Calculated properties

PtPd2 (Cmcm), -4.5% uniaxial strain along [001]; rev-vdW-DF2; calculated band gap 0.00 eV
Ga5As4Sb (Imm2), on the lattice of Al5As4Sb; PET-OMAD-S (machine-learned potential); lowest optical phonon at the zone centre (negative if imaginary) 55.96 cm⁻¹
LiSnBi (R-3m); SevenNet-0 (machine-learned potential); shear modulus (Hill average) 8.56 GPa; Young's modulus (Hill average) 23.56 GPa; elastic constant C11 43.32 GPa; elastic constant C12 26.56 GPa; elastic constant C13 26.42 GPa; elastic constant C33 39.53 GPa
orthorhombic HfRuNiZn (#47); HSE06; calculated band gap 0.00 eV